Simulation summary

formula & case & theory & remark & change in adsorption energy from the clean surface (positive if weaker) [eV] \\
\hline
CH$_{3}$OH adsorbed on the Mo(321) surface at an ethylbenzene precoverage of 1.2 nm⁻² & 1.67 nm² cell, PhEt: ethylbenzene & r2SCAN+rVV10//rev-vdW-DF2 & the same calculation in rev-vdW-DF2 missed its lab check on clean surfaces; the clean surface's cell may differ in width & 0.18 \\
Ir(C2H4)2(acac) adsorbed on Ir(211) precovered with 1.6 acac per nm² & 1.82 nm² cell, acac: acetylacetonate & RPBE//rev-vdW-DF2 & the same calculation in rev-vdW-DF2 missed its lab check on clean surfaces; it may split as it lands; the layer has a lower arrangement that the search missed; the search may have missed a lower arrangement of the layer & 0.72 \\
BH3 adsorbed on Ru(0001) precovered with 3.1 Me-amd per nm² & 1.59 nm² cell, Me-amd: N,N'-dimethylacetamidinate & optB88-vdW//rev-vdW-DF2 & the same calculation in rev-vdW-DF2 missed its lab check on clean surfaces; the clean surface's cell may differ in width & 0.32 \\
O$_{2}$ on O/Rh(211) at an O precoverage of 7.5 atoms/nm² & 1.07 nm² of surface per periodic cell & rev-vdW-DF2 & this method missed its lab check on clean surfaces; an adsorbed state may be short-lived; it may split as it lands & 0.95 \\